Formula & Space group & Theory & Average distance from Ba to the nearest atom [Å] & Average distance from Pb to the nearest atom [Å] \\
\hline
Ba3 O16 Pb5 Si4 & Pm & r2SCAN & 2.609 & 2.302 \\